Simulation summary

| formula | symmetry | system | method | remark | result |
|---|---|---|---|---|---|
| double perovskite UMgBa$_2$O$_6$ | - | neutral vacancy on the Ba sublattice, 40-atom supercell | DFT (PBEsol) | - | average outward relaxation of the first-neighbor shell around the defect 0.121 Å; max. displacement of host atoms 0.121 Å |
| MoW4Al | C2/m | - | optB88-vdW | - | density of states N(E) averaged over approximately E$_F$ ± 0.4 eV 0.584 states/eV per atom |
| orthorhombic distrontium stannate | Cmce | Ir incorporated on the Sn sublattice, 1-in-4 replacement | DFT (PBEsol) | - | net spin magnetisation per cell 1 Bohr magnetons; max. atomic spin moment m$_s$ 0.499 Bohr magnetons |
| triclinic IrZr$_2$P | P$\bar{1}$ | - | DFT (PBEsol) | - | density of states N(E) averaged over approximately E$_F$ ± 0.4 eV 0.705 states/eV per atom |
| orthorhombic ordered Mg$_{0.4}$Cd$_{0.6}$S$_{0.6}$Se$_{0.4}$ | Imm2 | (100) facet, slab thickness = 6.2 Å | r2SCAN meta-GGA | - | ionisation energy 5.83 eV |
| hexagonal Bi$_2$RhMg$_6$ | P$\bar{6}$2m | (10$\bar{1}$0) facet, slab thickness = 21.1 Å | r2SCAN meta-GGA | - | surface energy 0.44 J/m² |
| tetragonal Ni$_4$CoRh$_4$ | I4/mmm | (110) facet, slab thickness = 10.8 Å | r2SCAN meta-GGA | - | density of states N(E) averaged over approximately E$_F$ ± 0.2 eV 1.065 states/eV per atom; spin polarization around the Fermi energy -48.76 %; max. atomic spin moment m$_s$ 2.173 Bohr magnetons |
| Sc2Mn2CSi2 | I4/mmm | neutral Sc interstitial, 35-atom cell, from the pure elements | r2SCAN+rVV10 | doubtful: it includes the strain energy of another functional's geometry | defect formation energy 3.14 eV |
| tetragonal CuAgSb | P4/nmm | (001) facet, slab thickness = 12.6 Å | DFT-LDA | doubtful: it includes the strain energy of another functional's geometry | surface energy 0.66 J/m² |
| rhombohedral Al$_3$B$_4$N$_7$ | R3m | - | HSE03 | - | theoretical largest E$_g$ near the Fermi energy 4.138 eV; theoretical E$_{gap}$ (HOMO-LUMO) 4.138 eV |
| rhombohedral MoWSi$_3$C$_5$ | R3m | Ge incorporated on the C sublattice (next to 1 Mo and 3 Si), 1-in-20 replacement | HSE06 hybrid DFT | doubtful: it includes the strain energy of another functional's geometry | substitutional energy 2.81 eV |
| NbAs2 | C2/m | Mn substituting for Nb, 1 in 16 | OFR2 | doubtful: the moment doesn't fit the electron count, so bands are partly filled on this k-mesh | net spin magnetisation per cell 2.246 Bohr magnetons; max. atomic spin moment m$_s$ 2.947 Bohr magnetons |
| monoclinic Ba$_4$PI$_5$ | C2/m | - | PET-OMAD-S (machine-learned potential) | - | bulk elastic modulus 13 GPa |
| rhombohedral AuNiPd$_2$ | R$\bar{3}$m | (11$\bar{2}$0) facet, slab thickness = 9.6 Å | HISS | - | theoretical VBM–CBM gap 0.00 eV |
| monoclinic MnNaRb$_2$O$_4$ | P2$_1$/m | Tc incorporated on the Mn sublattice, 1-in-4 replacement | DFT (PBEsol) | doubtful: the run may have ended in a false, metastable or unconverged electronic or spin state | net spin magnetisation per cell 4 Bohr magnetons |
| orthorhombic SnZrSe$_4$ | Pmn2$_1$ | Ta incorporated on the Zr sublattice, 1-in-4 replacement | SG4 | - | theoretical E$_{gap}$ (HOMO-LUMO) 0.000 eV |